RuPtNi2Al4 (P4mm), (110) surface, 8.5 Å film | r2SCAN+rVV10 | work function: 4.9 eV
Au3InAl(0 0 1) surface (P21/m), film 16.1 angstroms in thickness | GGA-PBEsol | work function: 4.2 eV
Cr6Rh5Pt(0 0 1) surface (Immm), film 5.6 angstroms in thickness | LDA (remark: doubtful) | work function: 4.8 eV
CuAl8, slab cut parallel to the (100) plane, roughly 8 Å in thickness, corresponding to a {110} face of the cubic parent | HSE | work function: 3.8 eV
Pd5Sn2(1 1 0) surface (Ibam), film 11.5 angstroms in thickness | HISS | work function: 4.7 eV
Ag9Cu(1 1 0) surface (P4/m), film 9.0 angstroms in thickness | r2SCAN+D3(BJ)-ATM+SOC | work function: 4.2 eV
Sc3Ir2Cu(1 1 0) surface (P4/mmm), film 8.9 angstroms in thickness | GGA-PBEsol | work function: 3.9 eV
MgNbRuAl(1 1 0) surface (F-43m), film 8.8 angstroms in thickness | r²SCAN | work function: 4.2 eV
FeCo3Pd3(0 1 0) surface (Imm2), film 8.9 angstroms in thickness | GGA-PBEsol | work function: 4.8 eV
Sr4Ag(0 0 1) surface (I4/m), film 8.1 angstroms in thickness | r2SCAN+D3(BJ)-ATM+SOC | work function: 2.6 eV
Ba2NiZn(11-20) surface (R3m), film 8.7 angstroms in thickness | WC | work function: 1.3 eV
In3PAs2(10-10) surface (P-3m1), film 13.7 angstroms in thickness | optB86b-vdW | work function: 4.7 eV
BaAu3Ge, (100) film, about 12 Å thick (on the ordered crystal's own axes), with Ag for the outermost Au | HSE | work function: 3.6 eV
Sc3Pd2Zn, slab cut parallel to the (110) plane, thickness ~9 Å, Au replacing the outermost Pd atoms | GGA-PBEsol | work function: 3.7 eV
UIrAl(10-10) surface (P-62m), film 11.8 angstroms in thickness | GGA-PBEsol | work function: 3.2 eV
Sb4Se3Te3(0 1 0) surface (Immm), film 6.0 angstroms in thickness | HSE | work function: 4.0 eV
SrPd4Bi2(0 0 1) surface (P42/mnm), film 10.9 angstroms in thickness | r²SCAN | work function: 3.9 eV
Zr2AuAl2(1 0 0) surface (P4/mbm), film 9.8 angstroms in thickness | GGA-PBEsol | work function: 3.8 eV
PtCu2Al (C2/m), (010) surface, 4.2 Å film | HSE | work function: 4.2 eV
SrAu2Al2, slab cut parallel to the (100) plane, thickness: approx. 9 Å, indexing: ordered cell | r²SCAN | work function: 3.8 eV
SrAgZnSi2(1 0 0) surface (I-4m2), film 6.4 angstroms in thickness | r²SCAN | work function: 3.8 eV
VPtB(0 0 1) surface (Cmcm), film 4.4 angstroms in thickness | r²SCAN | work function: 4.9 eV
CoPtGe4 (R-3m), (11-20) surface, 8.1 Å film | LDA | work function: 5.0 eV
Au2AgIn (I-4m2), (100) surface, 10.2 Å film | HSE | work function: 4.4 eV